Compound & System & Method & Remark & Orders of magnitude in uptake-rate ratio, oxidized Ru over SiO$_2$, at 150 °C \\
\hline
disordered RuO2 layer on Ru(0001), with 3.8 OH per nm² (a model of ruthenium's native oxide) versus amorphous SiO2 with 4.1 OH per nm² & initial uptake of tricarbonyl(trimethylenemethane)ruthenium after the inhibitor butanethiol (100 Pa; a layer with a one-molecule gap in each cell wherever it stays), precursor at 10 Pa & transition-state theory on optB88-vdW//r2SCAN+rVV10 (no better than guessing on published processes) & r2SCAN+rVV10 missed its lab check on sticking probabilities; first steps on ideal surfaces, not a film's selectivity; one patch of a glass that a learned potential made; the reference surface relaxed to a lower form; the slab has a lower form; this approach missed its lab check on selectivity; uptake on oxidised Ru is rough & -15.3 \\